First-principles data

## ScPbIO6 (No. 149)
DFT (PBEsol) results
remark: doubtful: two programs disagree under PBEsol
ΔH_f: -1.42 eV/atom

## intermetallic TaNi5Al4 (No. 123)
DFT-LDA results
electronic density of states near the Fermi level (within about 0.2 eV): 0.555 states/eV per atom

## CaMnAu2 (Fm-3m)
PBEsol+DMFT results
max. long-lived d moment (PM state): 3.845 μ_B
largest instantaneous d-electron local moment: 3.905 μ_B

## Si5CSn4 (No. 160)
PET-OMAD-S (machine-learned potential) results
isotropic shear modulus μ (Hill approximation): 34.25 GPa
Young's modulus E in the Hill approximation: 88.39 GPa
single-crystal elastic constant C11: 118.4 GPa
single-crystal elastic constant C12: 43.96 GPa
single-crystal elastic constant C13: 41.86 GPa
single-crystal elastic constant C33: 141.5 GPa

## zincblende HgO
MACE-MPA-0 (machine-learned potential) results
relative energy (rocksalt phase = 0): -36.17 meV atom⁻¹

## Hg4SSe3 (P3m1)
r2SCAN+rVV10 results
V/N: 28.4 Å^3/atom

## LiScO2 (lithium scandium oxide) (No. 166)
GW (G0W0@PBE) results
calculated E_g^dir: 5.355 eV

## γ-Ge3N4 (Fd-3m)
DFT (r2SCAN) results
CBM effective mass: 0.39 m0

## intermetallic SrCaNi8Sn4 (No. 97)
SevenNet-0 (machine-learned potential) results
ΔH_f: -0.35 eV/atom

## CoNiP (P4/nmm), -1.5% biaxial strain in the (100) plane
WC results
remark: doubtful: the average over energy may be far from the value at the Fermi level itself, and can even change the other way
electronic density of states near the Fermi level (within about 0.2 eV): 0.220 states/eV per atom

## SrCaAs4O8 (Cm)
HSE06+D3(BJ) results
calculated E_g^dir: 4.874 eV
median energy of optical transitions: 9.187 eV

## intermetallic Fe6Mg2SnPb3 (No. 44), pressurized to 9 GPa
HSEsol results
calculated electronic band gap: 0.00 eV